DFT results

An atomically thin sheet of WSSe in R3m (number of layers: 1) was studied in WC (remark: doubtful), where its ionisation energy equals 5.25 eV.
Within PBE, In2Al3GaN6 in Cm is found to have a cell volume per atom of 12.5 Å3/atom.
The neutral Zr vacancy in Ba2ZrTiO6 in Fm-3m (40 atoms per supercell) was studied in r2SCAN (remark: doubtful: the moment doesn't fit the electron count, so bands are partly filled on this k-mesh), where its net spin magnetic moment per cell equals 3.333 μB and its largest atomic spin magnetic moment equals 0.404 μB.
a (010)-oriented Ti3CoPd2Ge3 surface in Amm2 (slab thickness = 22.9 Å) was studied in PBE, where its surface energy γ equals 1.88 J m-2.
The (11-20) surface of Pb3SSeTe in P3m1 (6.6 Å film) was studied in r2SCAN, where its ionisation energy equals 4.78 eV.
The (100) surface of TiO2(B) in C2/m (17.6 Å film) was studied in rev-vdW-DF2, where its ionisation energy equals 7.69 eV. Experiment gives TiO2 (anatase, I41/amd) an ionisation energy of 7.3 eV (valence band maximum relative to vacuum).
Within PET-MAD-S 1.6 (machine-learned potential), the (010) surface of PtPdSi2 in P21/m (3.6 Å film) is found to have a surface energy γ of 1.26 J m-2.
O on the F site in rock-salt lithium fluoride (1/27 substitution) was studied in PBE, where its energy of substitution equals 4.61 eV.